Within r2SCAN meta-GGA, the nickel tin boride Ni12SnB5 in Immm is found to have an ε2^inter(0.5 eV) of 119, an ε2^inter(0.75 eV) of 74, an ε2^inter(1 eV) of 44, an ε2^inter(1.25 eV) of 31, an ε2^inter(1.5 eV) of 26 and an ε2^inter(2 eV) of 20.

Within HSE06 hybrid DFT, alpha-La2S3 is found to have a computed E_gap of 1.53 eV. Measurements on La2S3 (phase not stated) find a band gap of 2.91 eV.

Within r2SCAN meta-GGA, Ni1 P1 Sb1 in P213 is found to have an E_form of -0.23 eV/atom.

Y4MgS5 in I4/m was studied in r2SCAN meta-GGA, where its DOS(EF) equals 0.34 per eV per atom.

Ce5Ir4 in Pnma was studied in r2SCAN meta-GGA, where its mean Ce Bader volume equals 20.0 Å3 and its mean Ir Bader volume equals 26.9 Å3.

Within r2SCAN meta-GGA, intermetallic CoRu3 in P63/mmc (remark: metallic, and in good metals electrons carry most of the heat) is found to have a B/G of 1.86, a longitudinal wave velocity of 6.49 km/s, a transverse acoustic velocity of 3.63 km/s, a mean sound velocity vm of 4.04 km/s, a θ_Debye of 515 K and a minimum lattice contribution to the thermal conductivity of 1.4 W/(m K).

Within r2SCAN+rVV10, Na2PuTe3 in C2/m is found to have a splitting between the top valence band and the next same-spin band of 0.02 eV.

Within r2SCAN meta-GGA, O4 Pd1 Te1 in Pbcn is found to have an average volume per atom of 12.0 A^3/atom.

C18H12N2NiO4 in C2/m was studied in r2SCAN+rVV10, where its density-of-states mass of conduction electrons equals 4.3 m₀, its CB effective density of states at 300 K equals 2.2e+20 per cm³, its ΔE to next CB (same spin) equals 0.01 eV, its hole effective mass mh* equals 45 m₀, its hole DOS mass mdh equals 12 m₀ and its hole effective density of states (Nv) at 300 K equals 1e+21 per cm³.

intermetallic CaLa2Ni9 in R3m was studied in r2SCAN meta-GGA, where its net magnetic moment μ equals 0.15 μB per atom.

Within r2SCAN+U, Mg1 O20 P4 V4 in P-1 is found to have a density-of-states mass of conduction electrons of 4.1 m₀, a CB effective density of states at 300 K of 2.1e+20 per cm³, a ΔE to next CB (same spin) of 0.01 eV, an energy separation to the opposite-spin conduction band minimum of 0.15 eV, a hole effective mass mh* of 21 m₀ and a hole DOS mass mdh of 12 m₀.

Within r2SCAN meta-GGA, intermetallic Sc3WFe8 in R3m is found to have a local magnetic moment on W of -0.88 μ_B.

LaTc2Al2B in P4/mmm was studied in r2SCAN meta-GGA, where its EFG Vzz (La) equals -15.4 ×10²¹ V/m², its ηQ(La) equals 0.00, its La quadrupolar coupling constant CQ (absolute value) equals 76.9 MHz, its position of the highest-frequency peak in the lanthanum NQR spectrum equals 16.5 MHz, its EFG Vzz (Tc) equals 17.8 ×10²¹ V/m² and its ηQ(Tc) equals 0.37.

intermetallic Sr2Zn3In in Fmmm was studied in r2SCAN meta-GGA, where its unscreened Drude plasma energy equals 4.43 eV, its smallest principal Drude plasma energy ħω_p equals 3.51 eV, its lowest plasmon frequency equals 2.86 eV, its width Δ(ħω) of the transparency band above the plasmon equals 0.00 eV, its −Re(ε)/Im(ε) at a wavelength of 633 nm equals 1.9 and its solar absorptivity of the opaque material equals 31 %.

the gold hafnium nitride AuHfN in I4/mmm was studied in r2SCAN meta-GGA, where its Au-5d N(EF) per eV per Au atom equals 0.040, its Hf-5d N(EF) per eV per Hf atom equals 0.22 and its N-2p N(EF) per eV per N atom equals 0.046.

Within r2SCAN meta-GGA, SrEuAg2S2F2 in P4mm is found to have an ε2^inter(3 eV) of 1.1 and an ε2^inter(5 eV) of 4.5.